First-principles data

We ran anisotropic Eliashberg theory in PBEsol on tetragonal Ra3Mg2Hg intermetallic (P4/mmm) and found that its superconducting transition temperature from anisotropic Eliashberg theory is 0.0 K.
When BaInAsS (Cmc21) is calculated with r2SCAN, the cell volume per atom is 30.0 Å^3/atom.